First-principles data

crystal	symmetry	functional	shear modulus [GPa]	Young's modulus [GPa]	measured
MgIn2S4	Imma	r2SCAN+rVV10	29	77	-
BaCu	P63/mmc	r2SCAN+rVV10	8	20	-
orthorhombic NiIrO$_{4}$	Cmmm	DFT-r2SCAN	90	236	-
Sc4Zr5	R-3m	DFT-r2SCAN	40	102	-
tetragonal ordered Hg$_{0.5}$Cd$_{0.25}$Zn$_{0.25}$Te	I-42m	r2SCAN+rVV10	16	42	-
rhombohedral SiBCP	R3m	r2SCAN+rVV10	175	402	-
VO(OH)	Cmc21	r2SCAN+rVV10	47	119	-
cubic Sc$_{20}$Zr$_{7}$N$_{26}$	Fm-3m	DFT-r2SCAN	161	387	-
cubic Ru$_{2}$ZrGe	Fm-3m	DFT-r2SCAN	106	275	-
MgNb2O4	Pbcn	DFT-r2SCAN	110	272	-
Li4IrH5	I4/m	DFT-r2SCAN	36	87	-
molybdenum	-	DFT-r2SCAN	127	330	shear modulus = 116 GPa (bcc), Young's modulus = 330 GPa (annealed)